orthorhombic Li2CdSiO4 in C2221, +1.5% axial strain in the [001] direction; DFT (PBE); longest Cd bond length in the first coordination shell: 2.236 angstrom; mean transverse strain ε_trans: -0.509 %
CdSn2GeO4 in Cm, at 4.5 GPa; rev-vdW-DF2; longest Cd bond length in the first coordination shell: 2.417 angstrom; (V − V_0)/V_0: -7.388 %
monoclinic CdHg2Te3 in C2, +1.5% axial strain in the [100] direction; DFT (PBEsol); longest Cd bond length in the first coordination shell: 2.921 angstrom; mean transverse strain ε_trans: -0.456 %
Cd2Zn3Se4Te in Imm2, +1.5% biaxial strain in the (001) plane; DFT (PBE); longest Cd bond length in the first coordination shell: 2.819 angstrom; perpendicular strain ε_⊥ along the (001) normal: -1.836 %
monoclinic ordered CdS0.5Se0.5 in Pm, -1.5% axial strain in the [100] direction; DFT (PBEsol); longest Cd bond length in the first coordination shell: 2.639 angstrom; mean transverse strain ε_trans: 0.541 %
orthorhombic CdCuZnTe3 in Imm2, -0.5% axial strain in the [010] direction; DFT (PBEsol); longest Cd bond length in the first coordination shell: 2.790 angstrom; mean transverse strain ε_trans: 0.182 %
MgCdZn2S4 in Amm2; r2SCAN meta-GGA; longest Cd bond length in the first coordination shell: 2.516 angstrom
orthorhombic CoCdB2 in Amm2; DFT (PBEsol); longest Cd bond length in the first coordination shell: 2.998 angstrom
orthorhombic Ag2CdTl in Pmm2, -3% axial strain in the [100] direction; DFT (PBE); longest Cd bond length in the first coordination shell: 3.336 angstrom; mean transverse strain ε_trans: 0.835 %
orthorhombic Pt3Cd3Ga2 in Pmm2, at 4 gigapascals; DFT (PBEsol) (remark: doubtful); longest Cd bond length in the first coordination shell: 2.983 angstrom
MgCd2Se3 in P21, +1% uniaxial strain along [010]; r2SCAN meta-GGA; longest Cd bond length in the first coordination shell: 2.664 angstrom; mean transverse strain ε_trans: -0.349 %
orthorhombic CdHgSTe in Pmm2, +2% (001) biaxial strain; r2SCAN meta-GGA; longest Cd bond length in the first coordination shell: 2.820 angstrom; perpendicular strain ε_⊥ along the (001) normal: -2.978 %
monoclinic CdHgCl2Br2 in P21/m, -0.8% axial strain in the [010] direction; PBE+D3(BJ); longest Cd bond length in the first coordination shell: 2.787 angstrom; mean transverse strain ε_trans: 0.277 %
monoclinic Mg2Zn3CdO6 in Cm, +1.5% axial strain in the [010] direction; DFT (PBEsol); longest Cd bond length in the first coordination shell: 2.178 angstrom; mean transverse strain ε_trans: -0.557 %
monoclinic Mg3Cd4SeTe6 in Cm, -2% (001) biaxial strain; DFT (PBEsol); longest Cd bond length in the first coordination shell: 2.796 angstrom; perpendicular strain ε_⊥ along the (001) normal: 2.404 %
monoclinic MgCdZn2O4 in Pm, +1% axial strain in the [001] direction; DFT-LDA; longest Cd bond length in the first coordination shell: 2.189 angstrom; mean transverse strain ε_trans: -0.392 %